Calculated properties

PBEsol predicts that neutral interstitial scandium in ScSnF$_5$ (No. 15) (28-atom cell) has a maximum host-atom displacement of 1.691 Å.
HSE06 gives a neutral F interstitial in LiCaGaF6 (P312) (27-atom cell) a maximum host-atom displacement of 0.447 Å.